Relaxed structures from a DFT study of Te on Si's site next to Te on Si's site in Si (Fd-3m)

They can include metastable forms, forms that only their symmetry keeps from distorting, and reference structures, such as a clean host or a free molecule. Many lattices were held, and may come from another functional. Learned potentials proposed many of the starting structures, and made any amorphous part.

A supercell with the defect (214 Si and 2 Te atoms), relaxed in r2SCAN:
216
Lattice="16.3327 0 0 0 0 16.3327 0 -16.3327 0" pbc="T T T"
Si 6.135 -15.651 0.688
Si 11.545 -15.652 0.684
Si 3.415 -12.913 0.691
Si 8.842 -12.926 0.682
Si 14.288 -12.909 0.684
Si 0.684 -10.201 0.683
Si 6.129 -10.207 0.682
Si 11.565 -10.202 0.682
Si 3.411 -7.493 0.678
Si 8.845 -7.487 0.683
Si 14.29 -7.485 0.682
Si 0.663 -4.801 0.717
Si 6.13 -4.771 0.681
Si 11.552 -4.772 0.689
Si 3.453 -2.007 0.731
Si 8.838 -2.044 0.684
Si 0.781 -15.5 0.841
Si 14.139 -2.137 0.833
Si 4.767 -14.292 2.043
Si 10.197 -14.285 2.05
Si 2.043 -11.558 2.047
Si 7.484 -11.568 2.046
Si 12.922 -11.559 2.049
Si 4.766 -8.849 2.043
Si 10.206 -8.843 2.045
Si 15.653 -8.844 2.044
Si 7.489 -6.122 2.044
Si 12.93 -6.122 2.042
Si 10.197 -3.4 2.047
Si 7.488 -0.68 2.049
Si 15.625 -14.232 2.101
Si 2.05 -6.143 2.054
Si 4.788 -3.405 2.062
Si 15.662 -3.414 2.073
Si 2.062 -0.681 2.082
Si 12.871 -0.653 2.101
Si 8.842 -15.653 3.41
Si 14.287 -15.651 3.427
Si 3.419 -15.642 3.429
Si 0.687 -12.901 3.434
Si 6.125 -12.931 3.408
Si 11.565 -12.93 3.407
Si 3.408 -10.206 3.409
Si 8.846 -10.207 3.405
Si 14.29 -10.202 3.407
Si 0.683 -7.497 3.416
Si 6.126 -7.486 3.402
Si 11.566 -7.484 3.405
Si 3.406 -4.764 3.404
Si 8.844 -4.767 3.409
Si 14.282 -4.772 3.42
Si 0.682 -2.039 3.425
Si 6.142 -2.046 3.422
Si 11.537 -2.05 3.434
Si 2.044 -14.285 4.777
Si 7.484 -14.289 4.767
Si 12.922 -14.285 4.775
Si 4.767 -11.569 4.766
Si 10.205 -11.568 4.766
Si 15.649 -11.558 4.775
Si 2.048 -8.851 4.772
Si 7.486 -8.845 4.765
Si 12.927 -8.843 4.765
Si 4.769 -6.125 4.762
Si 10.206 -6.124 4.765
Si 15.657 -6.13 4.772
Si 2.051 -3.406 4.773
Si 7.494 -3.403 4.773
Si 12.925 -3.4 4.774
Si 4.775 -0.683 4.775
Si 10.194 -0.674 4.777
Si 15.651 -0.679 4.78
Si 0.682 -15.651 6.132
Si 6.128 -15.654 6.127
Si 11.562 -15.653 6.13
Si 3.408 -12.927 6.129
Si 8.845 -12.931 6.126
Si 14.289 -12.926 6.129
Si 0.685 -10.215 6.122
Si 6.125 -10.208 6.127
Si 11.566 -10.207 6.126
Si 3.409 -7.486 6.124
Si 8.845 -7.485 6.126
Si 14.289 -7.487 6.126
Si 0.682 -4.766 6.128
Si 6.127 -4.768 6.122
Si 11.563 -4.767 6.127
Si 3.408 -2.044 6.127
Si 8.85 -2.046 6.122
Si 14.287 -2.044 6.133
Si 4.765 -14.292 7.482
Si 10.204 -14.289 7.487
Si 15.649 -14.287 7.483
Si 2.046 -11.565 7.485
Si 7.485 -11.57 7.487
Si 12.926 -11.568 7.488
Si 15.651 -8.865 7.464
Si 4.767 -8.846 7.487
Si 10.207 -8.845 7.486
Si 2.047 -6.128 7.479
Si 7.485 -6.125 7.486
Si 12.927 -6.122 7.482
Si 4.77 -3.406 7.478
Si 10.199 -3.403 7.478
Si 15.65 -3.405 7.484
Si 2.045 -0.681 7.482
Si 7.505 -0.679 7.467
Si 12.923 -0.68 7.483
Si 3.41 -15.659 8.842
Si 8.845 -15.654 8.844
Si 14.284 -15.651 8.836
Si 0.678 -12.925 8.837
Si 6.124 -12.936 8.848
Si 11.564 -12.931 8.847
Si 3.407 -10.21 8.849
Si 8.845 -10.208 8.846
Si 14.29 -10.208 8.842
Si 0.688 -7.526 8.807
Si 6.122 -7.484 8.85
Si 11.57 -7.487 8.845
Si 3.403 -4.763 8.843
Si 8.849 -4.768 8.845
Si 14.291 -4.771 8.841
Si 6.163 -2.053 8.808
Si 0.684 -2.048 8.839
Si 11.55 -2.046 8.83
Si 15.65 -6.187 10.142
Si 4.826 -0.678 10.146
Si 2.047 -14.285 10.193
Si 7.489 -14.292 10.207
Si 12.928 -14.292 10.205
Si 4.766 -11.574 10.206
Si 10.205 -11.569 10.205
Si 15.656 -11.563 10.199
Si 2.048 -8.851 10.204
Si 7.485 -8.846 10.205
Si 12.928 -8.85 10.206
Si 4.761 -6.119 10.211
Si 10.209 -6.125 10.203
Si 2.046 -3.402 10.203
Si 7.493 -3.406 10.202
Si 12.91 -3.405 10.184
Si 10.197 -0.683 10.196
Si 15.646 -0.678 10.184
Si 0.649 -15.626 11.534
Si 0.67 -4.842 11.481
Si 3.486 -2.038 11.485
Si 14.241 -2.007 11.519
Si 6.13 -15.659 11.561
Si 11.543 -15.642 11.553
Si 3.403 -12.937 11.569
Si 8.843 -12.927 11.564
Si 14.28 -12.913 11.557
Si 0.682 -10.207 11.566
Si 6.122 -10.21 11.564
Si 11.563 -10.206 11.564
Si 3.402 -7.485 11.57
Si 8.848 -7.486 11.563
Si 14.294 -7.493 11.56
Si 6.129 -4.763 11.569
Si 11.568 -4.764 11.566
Si 8.845 -2.044 11.564
Si 15.421 -3.614 12.681
Si 2.254 -0.486 12.717
Si 4.779 -14.284 12.924
Si 10.195 -14.285 12.928
Si 15.655 -14.257 12.911
Si 2.048 -11.564 12.924
Si 7.487 -11.565 12.925
Si 12.925 -11.558 12.929
Si 4.767 -8.851 12.924
Si 10.2 -8.851 12.923
Si 15.653 -8.846 12.924
Si 2.045 -6.116 12.926
Si 7.493 -6.128 12.924
Si 12.917 -6.143 12.921
Si 4.768 -3.402 12.925
Si 10.199 -3.406 12.92
Si 7.489 -0.681 12.926
Si 12.889 -0.681 12.91
Te 1.186 -2.576 13.785
Si 14.131 -15.501 14.191
Si 8.84 -15.651 14.29
Si 3.437 -15.626 14.323
Si 0.678 -12.913 14.293
Si 6.135 -12.925 14.294
Si 11.538 -12.902 14.285
Si 3.406 -10.207 14.29
Si 8.849 -10.215 14.286
Si 14.289 -10.201 14.288
Si 0.689 -7.489 14.282
Si 6.165 -7.526 14.283
Si 11.556 -7.497 14.288
Si 3.49 -4.842 14.302
Si 8.844 -4.766 14.289
Si 14.255 -4.8 14.308
Si 6.133 -2.048 14.288
Si 11.546 -2.039 14.289
Si 2.06 -14.256 15.649
Si 4.773 -11.562 15.649
Si 10.2 -6.13 15.647
Si 15.656 -6.134 15.648
Si 12.899 -3.414 15.642
Si 7.489 -14.287 15.655
Si 12.871 -14.233 15.679
Si 10.197 -11.558 15.655
Si 15.651 -11.555 15.654
Si 7.507 -8.865 15.653
Si 2.048 -8.846 15.651
Si 12.928 -8.844 15.652
Si 4.829 -6.187 15.654
Si 7.488 -3.405 15.654
Si 4.788 -0.678 15.658
Si 10.191 -0.679 15.653
Te 15.617 -0.632 15.688
Si 2.291 -3.614 15.883
